DFT results

We ran RPBE ΔSCF on r²SCAN+rVV10 geometries on a surface Mo atom (bonded to 10 Mo, and to C and O of the adsorbate; 0.1 Å above the adsorbate-free surface's top heavy atom) beside reacted CO2 (split into O (on Mo) and CO (on Mo)) on pristine molybdenum (110) substrate (coverage 0.89 per nm²) (remark: other products may be lower) and found that its core-level Mo 3d5/2 binding energy (from the Fermi level, calibrated to one measured line) is 227.76 eV and its core-level Mo 3d5/2 binding-energy shift (relative to the substrate's own line) is -0.14 eV.